Calculated properties

Formula	Symmetry	Functional	Remark	E$_{mix}$ (ref. BAs and GaAs, both F-43m) [meV atom⁻¹]
GaBAs$_{2}$	P-4m2	MACE-MPA-0 (machine-learned potential)	doubtful: the cell and its end members may not have kept one structure	192.9